Calculated properties

Na2TaVS4 (P-62m)
functional: DFT-PBEsol
mean atomic volume: 16.7 Å^3/atom

Ti4CoAu (P4/mmm)
functional: EAM (force field)
remark: doubtful: it relaxed to a cell whose proportions differ from the given one's by over 8%
mean atomic volume: 16.7 Å^3/atom

Zn3Hg2STe4 (R3m)
functional: DFT-PBEsol
mean atomic volume: 28.7 Å^3/atom

La6Co2Mn (P-31m)
functional: DFT-r2SCAN
mean atomic volume: 30.4 Å^3/atom